With ωB97X-D3(BJ), we obtain for gaseous BrF⁻ (doublet, anion of: bromine monofluoride) a q_Hirshfeld(Br) of -0.50 e, a q_Hirshfeld(F) of -0.50 e, a Hirshfeld spin population ρ_spin(Br) of 0.61 and a Hirshfeld spin population ρ_spin(F) of 0.39.

With ωB97X-D3(BJ), we obtain for gaseous C6H5Br (name: bromobenzene) a q_Hirshfeld(Br) of 0.00 e, a Hirshfeld net atomic charge of the C with no bonded H neighbors of -0.04 e and a partial charge per CH group (Hirshfeld) of 0.00 e.